DFT results

Formula  Space group  Method  Electrical resistivity at 300 K [μΩ-cm]
tetragonal Ru₄RhAl₅  #123  r2SCAN  9.0